{"compound": "face-centered cubic cesium", "method": "DFT (PBE)", "mean density of states in a window of roughly ±0.2 eV centred on EF [states/eV per atom]": 0.848, "⟨vF⟩ [10⁵ m/s]": 7.080, "arithmetic mean of the Voigt and Reuss shear moduli [GPa]": 2.20, "Young's modulus E in the Hill approximation [GPa]": 5.90, "C11 [GPa]": 7.12, "C12 [GPa]": 5.53, "experiment": "Cs (Im-3m): Young's modulus 1.7 GPa; Cs (bcc, Im-3m): shear modulus 0.65 GPa"}
{"compound": "GaB3N2As2", "space_group": "Pmm2, no. 25", "method": "r2SCAN+rVV10", "electron band mass [m_0]": 0.46}
{"compound": "CrN", "space_group": "P63/mmc", "system": "on the lattice of WN", "method": "rSCAN", "magnetic moment per atom [μB per atom]": 1.5}
{"compound": "rocksalt indium nitride", "method": "DFT (LDA)", "arithmetic mean of the Voigt and Reuss shear moduli [GPa]": 108.8, "Young's modulus E in the Hill approximation [GPa]": 271.7, "C11 [GPa]": 297.6, "C12 [GPa]": 120.9, "C44 [GPa]": 125.1}
{"compound": "zinc silicon nitride", "space_group": "P-6m2, no. 187", "method": "r2SCAN+D3(BJ)", "mean density of states in a window of roughly ±0.2 eV centred on EF [states/eV per atom]": 0.255, "⟨vF⟩ [10⁵ m/s]": 5.115}
{"compound": "Cd2Co3O5", "space_group": "I-4m2, no. 119", "method": "DFT (PBEsol)", "mean density of states in a window of roughly ±0.2 eV centred on EF [states/eV per atom]": 0.641, "maximum site-projected spin moment [Bohr magnetons]": 2.423}
{"compound": "Li2OsFeN6", "space_group": "R-3, no. 148", "system": "at 8 GPa", "method": "r2SCAN+rVV10", "magnetic moment per atom [μB per atom]": 0.0}
{"compound": "magnesium oxide", "system": "nanosheet", "method": "DFT (PBEsol)", "electron affinity [eV]": 1.7}
{"compound": "zirconium diarsenide", "space_group": "Pnma, no. 62", "system": "+2.25% shear strain between [100] and [010]", "method": "DFT (r2SCAN)", "mean density of states in a window of roughly ±0.4 eV centred on EF [states/eV per atom]": 0.163, "strain-induced change in total energy [meV atom⁻¹]": 3.211, "shear component of the stress tensor [GPa]": 2.354}
{"compound": "ordered Cd0.25Zn0.75Se", "space_group": "Amm2, no. 38", "method": "SevenNet-l3i5 (machine-learned potential)", "cell volume per atom [Å^3/atom]": 26}
{"compound": "ZrSn2S6", "space_group": "C2/m, no. 12", "system": "-1.5% biaxial strain in the (001) plane", "method": "r2SCAN+D3(BJ)", "remark": "doubtful", "directionally averaged hole effective mass (harmonic mean) [m_0]": 1.144}
{"compound": "GaAl3PAs3", "space_group": "Cm, no. 8", "system": "+0.8% uniaxial strain along [010]", "method": "DFT (PBE)", "cell volume per atom [Å^3/atom]": 23}